## TlTeI3 (space group P1)
a photodiode's simulation (drift-diffusion, with HSE06's gap and AMSET on r2SCAN's bands) results
PD bandwidth: 0.06 GHz
bandwidth-efficiency product (BEP): 0.06 GHz
saturation photocurrent per unit area: 4.8 A/cm²
quantum efficiency under 355 nm illumination: 100 %